compound	system	theory	remark	result
loss of one H atom from adsorbed CH₃C(CH)N to the Co(0001) surface, leaving CH₃C(C)N* and H*	-	harmonic transition-state theory on RPBE//rev-vdW-DF2	-	log10 of the rate constant of the forward reaction in s⁻¹ at 200 °C 6.2; log10 of the rate constant of the forward reaction in s⁻¹ at 300 °C 7.4; log10 of the rate constant of the forward reaction in s⁻¹ at 400 °C 8.3; log10 of the site-normalized backward rate constant in s⁻¹ at unit coverages, 300 °C 7.9
loss of one F atom from adsorbed CF₂O to the Ru(0001) surface, leaving CFO* and F*	-	harmonic transition-state theory on r2SCAN+rVV10//rev-vdW-DF2	the same calculation in rev-vdW-DF2 missed its lab check on barriers	log10 of the rate constant of the forward reaction in s⁻¹ at 200 °C 12.0; log10 of the rate constant of the forward reaction in s⁻¹ at 300 °C 12.1; log10 of the rate constant of the forward reaction in s⁻¹ at 400 °C 12.1; log10 of the site-normalized backward rate constant in s⁻¹ at unit coverages, 300 °C 2.4; log₁₀ of the surface reaction probability per collision from the gas phase at 300 °C 0.0
reaction MoF5* + SiH3* → MoF4* + SiH3F* on Si-terminated hexagonal MoSi2(10-11)	-	harmonic transition-state theory on optB88-vdW//rev-vdW-DF2	the same calculation in rev-vdW-DF2 missed its lab check on barriers; the surface itself rearranges; the barrier may be too low, as DFT didn't follow the whole path	log₁₀(k_1/s⁻¹), forward step, per site with θ = 1 for each adsorbed reactant, T = 200 °C 3.4; log₁₀(k_1/s⁻¹), forward step, per site with θ = 1 for each adsorbed reactant, T = 300 °C 5.2; log₁₀(k_1/s⁻¹), forward step, per site with θ = 1 for each adsorbed reactant, T = 400 °C 6.4; log10 of the site-normalized backward rate constant in s⁻¹ at unit coverages, 300 °C 3.7
reaction TiI4* + Si* → TiI3* + SiI* on Si/Ti-terminated C54-TiSi2(131) (axes a < b < c)	-	harmonic transition-state theory on optB88-vdW//rev-vdW-DF2	the same calculation in rev-vdW-DF2 missed its lab check on barriers; close to its periodic image, so may depend on the cell's size	log₁₀(k_1/s⁻¹), forward step, per site with θ = 1 for each adsorbed reactant, T = 200 °C 0.7; log₁₀(k_1/s⁻¹), forward step, per site with θ = 1 for each adsorbed reactant, T = 300 °C 2.7; log₁₀(k_1/s⁻¹), forward step, per site with θ = 1 for each adsorbed reactant, T = 400 °C 4.2
fragmentation of surface-bound Ru(cyclo[CCHCHCHCH]) into Ru and cyclo[CCHCHCHCH] adsorbates on aluminum-terminated RuAl(100)	-	harmonic transition-state theory on optB88-vdW//rev-vdW-DF2	the same calculation in rev-vdW-DF2 missed its lab check on barriers; DFT didn't follow the whole path	log10 of the rate constant of the forward reaction in s⁻¹ at 200 °C 1.3; log10 of the rate constant of the forward reaction in s⁻¹ at 300 °C 3.4; log10 of the rate constant of the forward reaction in s⁻¹ at 400 °C 4.9; log10 of the site-normalized backward rate constant in s⁻¹ at unit coverages, 300 °C 8.7
HBr* + O* → OH* + Br* on Mo(111)	-	harmonic transition-state theory on rev-vdW-DF2	this method missed its lab check on barriers	log₁₀(k_1/s⁻¹), forward step, per site with θ = 1 for each adsorbed reactant, T = 200 °C 12.2; log₁₀(k_1/s⁻¹), forward step, per site with θ = 1 for each adsorbed reactant, T = 300 °C 12.2; log₁₀(k_1/s⁻¹), forward step, per site with θ = 1 for each adsorbed reactant, T = 400 °C 12.3; log10 of the site-normalized backward rate constant in s⁻¹ at unit coverages, 300 °C -3.1
acac* + CH₃CH₂OH* → Hacac* + CH₃CH₂O* on Ni(111)	Hacac: acetylacetone (enol), acac: acetylacetonate	harmonic transition-state theory on rev-vdW-DF2	this method missed its lab check on barriers; a lower minimum lies just before the saddle	log₁₀(k_1/s⁻¹), forward step, per site with θ = 1 for each adsorbed reactant, T = 200 °C 12.2; log₁₀(k_1/s⁻¹), forward step, per site with θ = 1 for each adsorbed reactant, T = 300 °C 12.1; log₁₀(k_1/s⁻¹), forward step, per site with θ = 1 for each adsorbed reactant, T = 400 °C 12.1
the reaction Rh(acac)(CO)2* + O* → Rh(CH3C(O)CHC(CH2)O)(CO)2* + OH* on Rh(211)	acac: acetylacetonate	harmonic transition-state theory on rev-vdW-DF2	this method missed its lab check on barriers	log₁₀(k_1/s⁻¹), forward step, per site with θ = 1 for each adsorbed reactant, T = 200 °C -0.7; log₁₀(k_1/s⁻¹), forward step, per site with θ = 1 for each adsorbed reactant, T = 300 °C 1.5; log₁₀(k_1/s⁻¹), forward step, per site with θ = 1 for each adsorbed reactant, T = 400 °C 3.1; log10 of the site-normalized backward rate constant in s⁻¹ at unit coverages, 300 °C -1.3
surface dissociation step IrI₃* + * → IrI₂* + I* on Al/Ir-terminated IrAl(110)	-	harmonic transition-state theory on optB88-vdW//rev-vdW-DF2	the same calculation in rev-vdW-DF2 missed its lab check on barriers	log10 of the rate constant of the forward reaction in s⁻¹ at 200 °C 11.9; log10 of the rate constant of the forward reaction in s⁻¹ at 300 °C 11.9; log10 of the rate constant of the forward reaction in s⁻¹ at 400 °C 12.0; log10 of the site-normalized backward rate constant in s⁻¹ at unit coverages, 300 °C 8.5
reaction Ta((CH3)3CN)(N(CH3)2)2(NH2)* → Ta((CH3)3CN)(N(CH3)2)2(NH)* + H* on N-terminated ε-TaN(10-11)	-	harmonic transition-state theory on optB88-vdW//rev-vdW-DF2	the same calculation in rev-vdW-DF2 missed its lab check on barriers	log10 of the rate constant of the forward reaction in s⁻¹ at 200 °C 8.4; log10 of the rate constant of the forward reaction in s⁻¹ at 300 °C 9.6; log10 of the rate constant of the forward reaction in s⁻¹ at 400 °C 10.4; log10 of the site-normalized backward rate constant in s⁻¹ at unit coverages, 300 °C -3.9
reaction N2* → 2 N* on Hf/N-terminated HfN(100)	-	harmonic transition-state theory on r2SCAN+rVV10//rev-vdW-DF2	the same calculation in rev-vdW-DF2 missed its lab check on barriers; the program warned about an electronic state; a much lower path may exist; an earlier saddle may be higher	log10 of the rate constant of the forward reaction in s⁻¹ at 200 °C -14.2; log10 of the rate constant of the forward reaction in s⁻¹ at 300 °C -9.8; log10 of the rate constant of the forward reaction in s⁻¹ at 400 °C -6.6; log10 of the site-normalized backward rate constant in s⁻¹ at unit coverages, 300 °C -1.2; log₁₀ of the surface reaction probability per collision from the gas phase at 300 °C -18.1
reaction AlH3(N(CH3)3)* → AlH2(N(CH3)3)* + H* on Al-terminated θ-CuAl2(001) precovered with 1.1 acac per nm²	1.83 nm² cell, acac: acetylacetonate	harmonic transition-state theory on r2SCAN+rVV10//rev-vdW-DF2	the same calculation in rev-vdW-DF2 missed its lab check on clean surfaces' barriers; may be too fast, as any rise to the separated fragments isn't counted	log10 of the rate constant of the forward reaction in s⁻¹ at 200 °C 8.3; log10 of the rate constant of the forward reaction in s⁻¹ at 300 °C 9.2; log10 of the rate constant of the forward reaction in s⁻¹ at 400 °C 9.9; log10 of the unblocked reaction probability per gas-surface encounter at 300 °C (no blocking by the layer) 0.0
surface dissociation step CH₂CHCH* + * → CH₂CHC* + H* on Co/Si-terminated CoSi(100)	-	harmonic transition-state theory on rev-vdW-DF2	this method missed its lab check on barriers	log10 of the rate constant of the forward reaction in s⁻¹ at 200 °C 4.9; log10 of the rate constant of the forward reaction in s⁻¹ at 300 °C 6.4; log10 of the rate constant of the forward reaction in s⁻¹ at 400 °C 7.4; log10 of the site-normalized backward rate constant in s⁻¹ at unit coverages, 300 °C 9.0
loss of one Cl atom from adsorbed SiCl₃ to the Cu(111) surface, leaving SiCl₂* and Cl*	-	harmonic transition-state theory on rev-vdW-DF2	this method missed its lab check on barriers	log10 of the rate constant of the forward reaction in s⁻¹ at 200 °C 10.6; log10 of the rate constant of the forward reaction in s⁻¹ at 300 °C 11.0; log10 of the rate constant of the forward reaction in s⁻¹ at 400 °C 11.3; log10 of the site-normalized backward rate constant in s⁻¹ at unit coverages, 300 °C 10.2
loss of one Cl atom from adsorbed AlCl₃F to the surface, forming AlCl₂F* and Cl*, on Al-terminated Al₃Ta(110)	-	harmonic transition-state theory on RPBE//rev-vdW-DF2	-	log10 of the rate constant of the forward reaction in s⁻¹ at 200 °C 12.5; log10 of the rate constant of the forward reaction in s⁻¹ at 300 °C 12.5; log10 of the rate constant of the forward reaction in s⁻¹ at 400 °C 12.5; log10 of the site-normalized backward rate constant in s⁻¹ at unit coverages, 300 °C 9.5
the reaction SiF2N(CH3)2* → SiFN(CH3)2* + F* on Si-terminated IrSi(011) (axes b < a < c)	-	harmonic transition-state theory on optB88-vdW//rev-vdW-DF2	the same calculation in rev-vdW-DF2 missed its lab check on barriers	log10 of the rate constant of the forward reaction in s⁻¹ at 200 °C 5.4; log10 of the rate constant of the forward reaction in s⁻¹ at 300 °C 6.7; log10 of the rate constant of the forward reaction in s⁻¹ at 400 °C 7.6; log10 of the site-normalized backward rate constant in s⁻¹ at unit coverages, 300 °C 4.9
the reaction CH3* → CH2* + H* on Ir(111)	-	harmonic transition-state theory on rev-vdW-DF2	this method missed its lab check on barriers	log10 of the rate constant of the forward reaction in s⁻¹ at 200 °C 9.7; log10 of the rate constant of the forward reaction in s⁻¹ at 300 °C 10.1; log10 of the rate constant of the forward reaction in s⁻¹ at 400 °C 10.3; log10 of the site-normalized backward rate constant in s⁻¹ at unit coverages, 300 °C 9.2
SiF₂CH₃_ads → SiFCH₃_ads + F_ads on silicon-terminated TaSi₂(10-12)	-	harmonic transition-state theory on rev-vdW-DF2	this method missed its lab check on barriers; the saddle has no imaginary mode on a rigid slab	log10 of the rate constant of the forward reaction in s⁻¹ at 200 °C 10.0; log10 of the rate constant of the forward reaction in s⁻¹ at 300 °C 10.6; log10 of the rate constant of the forward reaction in s⁻¹ at 400 °C 11.0
breakdown of Al(CH₃)F already adsorbed on Al/Ni-terminated NiAl(110) into AlF* and CH₃*	-	harmonic transition-state theory on optB88-vdW//rev-vdW-DF2	the same calculation in rev-vdW-DF2 missed its lab check on barriers	log10 of the rate constant of the forward reaction in s⁻¹ at 200 °C 2.3; log10 of the rate constant of the forward reaction in s⁻¹ at 300 °C 4.1; log10 of the rate constant of the forward reaction in s⁻¹ at 400 °C 5.3; log10 of the site-normalized backward rate constant in s⁻¹ at unit coverages, 300 °C 12.0
reaction NbCl₅* + SiH₃* → NbCl₄* + SiH₃Cl* on the Si-terminated NbSi₂(10-12) surface	-	harmonic transition-state theory on r2SCAN+rVV10//rev-vdW-DF2	the same calculation in rev-vdW-DF2 missed its lab check on barriers; only an estimate, as no saddle converged; further bonds break past the saddle	log₁₀(k_1/s⁻¹), forward step, per site with θ = 1 for each adsorbed reactant, T = 200 °C -3.1; log₁₀(k_1/s⁻¹), forward step, per site with θ = 1 for each adsorbed reactant, T = 300 °C -0.2; log₁₀(k_1/s⁻¹), forward step, per site with θ = 1 for each adsorbed reactant, T = 400 °C 1.9; log10 of the site-normalized backward rate constant in s⁻¹ at unit coverages, 300 °C -1.3
surface dissociation step Ni(CH₂CHCH₂)₂* + * → Ni(CH₂CHCH₂)(CH₂CHCH)* + H* on Ni/Si-terminated NiSi(111)	-	harmonic transition-state theory on optB88-vdW//rev-vdW-DF2	the same calculation in rev-vdW-DF2 missed its lab check on barriers	log10 of the rate constant of the forward reaction in s⁻¹ at 200 °C 1.9; log10 of the rate constant of the forward reaction in s⁻¹ at 300 °C 3.8; log10 of the rate constant of the forward reaction in s⁻¹ at 400 °C 5.2; log10 of the site-normalized backward rate constant in s⁻¹ at unit coverages, 300 °C -3.4; log₁₀ of the surface reaction probability per collision from the gas phase at 300 °C 0.0
SiHBr₃* → SiBr₃* + H* on Si-terminated TiSi(210) (b < c < a)	-	harmonic transition-state theory on r2SCAN+rVV10//rev-vdW-DF2	the same calculation in rev-vdW-DF2 missed its lab check on barriers; it probably has a faster way to split	log10 of the rate constant of the forward reaction in s⁻¹ at 200 °C 12.7; log10 of the rate constant of the forward reaction in s⁻¹ at 300 °C 12.7; log10 of the rate constant of the forward reaction in s⁻¹ at 400 °C 12.7; log10 of the site-normalized backward rate constant in s⁻¹ at unit coverages, 300 °C 9.4; log₁₀ of the surface reaction probability per collision from the gas phase at 300 °C 0.0
reaction Ti(N(CH3)2)2Cl* + AlH(CH3)2Cl* → TiH(N(CH3)2)2Cl* + Al(CH3)2Cl* on Al-terminated Al3Ti(110)	-	harmonic transition-state theory on r2SCAN+rVV10//rev-vdW-DF2	the same calculation in rev-vdW-DF2 missed its lab check on barriers; only an estimate, as no saddle converged	log₁₀(k_1/s⁻¹), forward step, per site with θ = 1 for each adsorbed reactant, T = 200 °C 7.6; log₁₀(k_1/s⁻¹), forward step, per site with θ = 1 for each adsorbed reactant, T = 300 °C 8.4; log₁₀(k_1/s⁻¹), forward step, per site with θ = 1 for each adsorbed reactant, T = 400 °C 9.0
I atom transfer from adsorbed WOI₄ to the Si-terminated (112) surface of tetragonal WSi₂, leaving WOI₃*	-	harmonic transition-state theory on RPBE//rev-vdW-DF2	the surface itself rearranges	log10 of the rate constant of the forward reaction in s⁻¹ at 200 °C 10.7; log10 of the rate constant of the forward reaction in s⁻¹ at 300 °C 11.0; log10 of the rate constant of the forward reaction in s⁻¹ at 400 °C 11.2; log10 of the site-normalized backward rate constant in s⁻¹ at unit coverages, 300 °C 3.6; log₁₀ of the surface reaction probability per collision from the gas phase at 300 °C 0.0
CHNH₂* ⟶ CHNH* + H* at the Si-terminated (011) facet of RhSi (MnP structure type, lattice constants b < a < c)	-	harmonic transition-state theory on rev-vdW-DF2	this method missed its lab check on barriers; the barrier may be too low, as DFT didn't follow the whole path	log10 of the rate constant of the forward reaction in s⁻¹ at 200 °C 6.3; log10 of the rate constant of the forward reaction in s⁻¹ at 300 °C 7.4; log10 of the rate constant of the forward reaction in s⁻¹ at 400 °C 8.2; log10 of the site-normalized backward rate constant in s⁻¹ at unit coverages, 300 °C 6.0
Si-terminated CoSi₂(111): SiCl₃OC(CH₃)(CHC(CH₃)(O))* -> SiCl₂OC(CH₃)(CHC(CH₃)(O))* + Cl*	-	harmonic transition-state theory on r2SCAN+rVV10//rev-vdW-DF2	the same calculation in rev-vdW-DF2 missed its lab check on barriers; a lower, chelated state may have been missed	log10 of the rate constant of the forward reaction in s⁻¹ at 200 °C 0.3; log10 of the rate constant of the forward reaction in s⁻¹ at 300 °C 2.5; log10 of the rate constant of the forward reaction in s⁻¹ at 400 °C 4.0